Simulation summary

* Sr2CaIrO6 (I4/m): hybrid DFT (HSE06) calculated Eg 1.73 eV
* FePd4ZnGa2 (P4/mmm): DFT (r2SCAN) calculated Eg 0.00 eV
* As2 Be1 K4 (R3̄m): hybrid DFT (HSE06) calculated Eg 1.61 eV
* Ni7 O24 P6 (P1̄): hybrid DFT (HSE06) calculated Eg 0.00 eV
* S8 Sc1 Ta4 (P6₃/mmc): hybrid DFT (HSE06) calculated Eg 0.00 eV
* Al1 Cu3 (P6₃/mmc): DFT (r2SCAN) calculated Eg 0.00 eV
* Br4 Cs2 Ti1 (I4/mmm): hybrid DFT (HSE06) calculated Eg 2.66 eV
* Ag1 Cs2 F6 Y1 (Fm3̄m): DFT (r2SCAN) calculated Eg 3.89 eV
* As1 Ga3 O7 (R3m): DFT (r2SCAN) calculated Eg 3.42 eV
* Fr2Cd2Te2S (C2/m): r2SCAN+rVV10 calculated Eg 1.89 eV
* RbLaTiS4 (P21/m): hybrid DFT (HSE06) calculated Eg 3.13 eV
* LiI·2H₂O (P1̄): hybrid DFT (HSE06) calculated Eg 4.99 eV
* Cr1 In1 O2 (R3̄m): hybrid DFT (HSE06) calculated Eg 0.00 eV
* Al1 Au3 Sn2 (Pm): DFT (r2SCAN) calculated Eg 0.00 eV
* Ce1 Pu3 Rb3 S8 (R3̄m): hybrid DFT (HSE06) calculated Eg 1.00 eV
* Mg2 Nb2 O8 Sn1 (C2/c): hybrid DFT (HSE06) calculated Eg 3.41 eV
* Cu1 O3 P1 (C2/m): hybrid DFT (HSE06) calculated Eg 3.07 eV
* Nb1 O12 Ti5 (C2/m): hybrid DFT (HSE06) calculated Eg 0.00 eV
* Fe1 O7 P2 Pb1 (P2₁/c): r2SCAN+U calculated Eg 3.44 eV
* Cl7 Cs3 Nb1 (P4/mbm): hybrid DFT (HSE06) calculated Eg 1.56 eV
* Ge1 Te2 (I4̄2d): GW (G0W0@r2SCAN) calculated Eg 0.96 eV [lab value: Ge1 Te2 (phase not stated): optical gap 0.82 eV (film, annealed at 100 °C, partly crystallised, Tauc plot)]
* Np1 Rb3 Se6 Y2 (C2/m): hybrid DFT (HSE06) calculated Eg 2.14 eV
* H4 K2 Pd1 (I4/mmm): hybrid DFT (HSE06) calculated Eg 3.91 eV
* Cu1 F8 Hg2 (C2/m): hybrid DFT (HSE06) calculated Eg 0.00 eV